{"compound": "cubic BaSrAlNbO6", "space_group": "F-43m, cubic", "method": "DFT-r2SCAN", "isotropic shear modulus μ (Hill approximation) [GPa]": 112.7, "VRH-averaged elastic modulus E [GPa]": 279.9, "highest phonon frequency at q = 0 for the cell used in the calculation [cm-1]": 801.9, "VRH Poisson's ratio": 0.242, "longitudinal acoustic velocity (polycrystalline average) [km s⁻¹]": 7.444, "transverse elastic wave velocity in the polycrystal [km s⁻¹]": 4.344}
{"compound": "rhombohedral Ba3GeS2O3", "space_group": "R3m, rhombohedral", "method": "DFT-r2SCAN", "volume per atom [Å³/atom]": 24}
{"compound": "monoclinic Ti3Nb2AlRu6", "space_group": "C2/m, monoclinic", "method": "revTPSS", "remark": "doubtful: it includes the strain energy of another functional's geometry", "formation enthalpy [eV/atom]": -0.6}
{"compound": "tetragonal Ca2AlNbO6", "space_group": "I4/m, tetragonal", "method": "DFT-PBEsol", "remark": "doubtful", "orientationally averaged effective hole mass (harmonic average) [m₀]": 1.885}
{"compound": "W2IrNi", "space_group": "Pmm2", "method": "SOGGA11", "transverse elastic wave velocity in the polycrystal [km s⁻¹]": 2.705, "ΘD (elastic) [K]": 368.9}
{"compound": "trigonal Ba3HfSn2O9", "space_group": "P-3m1, trigonal", "method": "DFT-HSE06", "calculated band gap [eV]": 4.3}
{"compound": "orthorhombic ordered Co2Si0.5Ge0.5", "space_group": "Imma, orthorhombic", "method": "MACE-MPA-0 (machine-learned potential)", "remark": "without LO-TO splitting", "highest Γ-point phonon frequency [cm-1]": 396}
{"compound": "cubic Cs4AuCl3", "space_group": "Pm-3m, cubic", "method": "DFT-HSE06", "formation enthalpy [eV/atom]": -1.6}